Computed values

Crystal	Space group	Theory	Result
C$_{13}$H$_{10}$Cl$_2$O$_3$	P$\bar{1}$, no. 2	r2SCAN+rVV10	distance to the next valence band 0.01 eV
CuHg$_3$S$_4$	Pmn2$_1$, no. 31	DFT (r2SCAN)	resistivity times mean free path along worst axis 41.5 ×10⁻¹⁶ Ω m²